Simulation summary

| Formula | Space group | Case | Functional | Remark | Result |
|---|---|---|---|---|---|
| AgCo₂NiF₈ | - | (010)-oriented slab, about 10 Å thick (on the ordered crystal's own axes), with H for the outermost F | HSE | - | total magnetic moment per atom 0.61 μB/atom |
| CaTl₃ | Pm3̄m | (111) facet, 5.5 Å film | HSE | doubtful | N(E) within ~0.2 eV of E_F 0.411 states/eV per atom |
| LiVF₄ | Cmmm | - | PBEsol+DMFT | - | calculated band-gap energy 2.15 eV |
| TiAgAl₂ | I4̄m2 | - | r2SCAN+SOC | - | volume per atom 16.2 Å³ per atom |
| Cu₆ZnO₈ | I4/mmm | - | r²SCAN | - | cell parameter a 6.366 Å; c 9.001 Å |
| HfTi₂GeO₈ | Pmm2 | Sb_Ge, 1 in 4 | r²SCAN | - | substitution energy 1.41 eV |
| Ca₂Pt₃PdSi₄ | C222 | neutral Ptᵢ, 30-atom cell | r²SCAN | - | N(E) within ~0.4 eV of E_F 0.386 states/eV per atom |
| W4Mo5 | I4/mmm | - | GGA-PBEsol | - | C33 513.4 GPa; C44 126.7 GPa; VRH Poisson's ratio 0.298 |
| Hf₅TiC₃N₃ | P3m1 | - | HSEsol | - | N(E) within ~0.4 eV of E_F 0.207 states/eV per atom |
| EuGa | C2/m | - | BEEF-vdW | doubtful: it includes the strain energy of another functional's geometry | formation energy from the elements -0.45 eV/atom |
| PdCuZn₂ | P4/mmm | Pt_Pd, 1 in 8 | GGA-PBEsol | - | N(E) within ~0.4 eV of E_F 0.315 states/eV per atom |
| TiPt₂Cu | I4/mmm | (100) facet, 7.8 Å film | EAM (force field) | - | E_surf 2.14 J m⁻² |
| Mg3RhZn8 | Cm | - | r²SCAN | - | cell parameter a 8.722 Å; lattice constant b 5.035 Å; c 8.715 Å |
| BaSr₂CaZr₂Ti₂O₁₂ | R3m | - | SevenNet-l3i5 (machine-learned potential) | - | highest Γ-point phonon frequency of the simulation cell 845.6 1/cm |
| D024 TiPd₃ | P6₃/mmc | - | SG4 | doubtful: the average over energy may be far from the value at the Fermi level itself, and can even change the other way | N(E) within ~0.4 eV of E_F 0.485 states/eV per atom |
| TaNb2CN2 | P-6m2 | W substituting for Nb (next to 3 C and 3 N), 1 in 16 | SOGGA | - | N(E) within ~0.4 eV of E_F 0.324 states/eV per atom |